Computed values

Compound  Case  Functional  Remark  Count of broken slab bonds among the remaining atoms after relaxation  Post-relaxation number of new bonds between the remaining slab atoms
($\bar{1}$11)-oriented hydroxylated monoclinic HfO$_{2}$ with 2.3 terminal and 2.3 bridging OH per nm², after 4.6 per nm² of its OH were swapped for F  one impact of a neutral 50 eV Ar atom, incident along the normal, aimed at a point 0.1 Å from the highest Hf atom, on a line that passes 1.88 Å from F 0.6 Å above the top and 0.10 Å from Hf 0.4 Å below the top, slab at 0 K  r²SCAN molecular dynamics  not checked against measurements; the pseudopotentials make the closest collision's repulsion too high; one trajectory, not a mean  2  0.00
Si(100)-(2×1):Br with one Br per dimer Si atom  one impact of a neutral 25 eV Cl atom, incident along the normal, aimed at a point 0.1 Å from the highest Si atom, on a line that passes 0.77 Å from Br 2.1 Å above the top and 0.10 Å from Si at the top, slab at 0 K  r²SCAN molecular dynamics  not checked against measurements; one trajectory, not a mean  4  4